Computed values

Crystal  Symmetry  Theory  net spin moment [μB/atom]
SrCuMnSe3  P21/m  BEEF-vdW  0.67
Pt₂FeNi₂Si₂  C2/m  LDA+SOC  0.31
CoPdNi2  P4/mmm  LDA  0.78
Ca₂Ru₃O₈  C2/m  r2SCAN  0.31